Computed values

AuAgH2F8 (C2/m, #12) was studied in r2SCAN+rVV10 shifted to the HSE06 gap, where its refractive index at 589 nm equals 3.02. MnCuP2S6 (C2, #5) was studied in r2SCAN+rVV10 shifted to the HSE06 gap, where its refractive index at 589 nm equals 1.14. Within r2SCAN+rVV10 shifted to the HSE06 gap, V2UK3Se6 (C2/m, #12) is found to have a refractive index at 589 nm of 1.52. Within r2SCAN+U+rVV10 shifted to the HSE06 gap, Cs2CuFeBr6 (I4/mmm) is found to have a refractive index at 589 nm of 1.79. Within r2SCAN+U+rVV10 shifted to the HSE06 gap, FeO3 (C2/m, #12) is found to have a refractive index at 589 nm in a direction 5° from the a axis of 1.83, a refractive index at 589 nm for light polarized nearly perpendicular to the ab plane of 2.39 and a principal refractive index at 589 nm (6° from b) of 2.96. Within r2SCAN+rVV10 shifted to the HSE06 gap, Cs3Ba2NpS6 (C2/m) is found to have a refractive index at 589 nm for light polarized nearly perpendicular to the ab plane of 2.22 and a refractive index at 589 nm in a direction 4° from the a axis of 2.32. Within r2SCAN+rVV10 shifted to the HSE06 gap, Rb6Cl5 (C2/m, #12) is found to have a real part of the refractive index for E ∥ a at 589 nm of 1.15, an index of refraction at 589 nm for light polarized perpendicular to the ab-plane of 1.43 and a refractive index at 589 nm for light polarized along b of 1.56. Within r2SCAN+U shifted to the HSE06 gap, UCeO4 (R-3m, #166) is found to have a refractive index at 589 nm of 1.71. Within r2SCAN shifted to the HSE06 gap, AgMgCr2O8 (C2/m) is found to have a refractive index at 589 nm of 1.84. Pd3CaRb2F12 (P-1, #2) was studied in r2SCAN shifted to the HSE06 gap, where its index of refraction at 589 nm approximately perpendicular to the bc-plane equals 1.69, its index of refraction at 589 nm for light polarized 29° from the c-axis equals 1.81 and its principal refractive index at 589 nm (56° from b) equals 1.89. Within r2SCAN+U+rVV10 shifted to the HSE06 gap, Mo2OF8 (C2/m, #12) is found to have a refractive index at 589 nm of 1.68. MnAg3F7 (Cm, #8) was studied in r2SCAN+U shifted to the HSE06 gap, where its refractive index at 589 nm equals 1.28.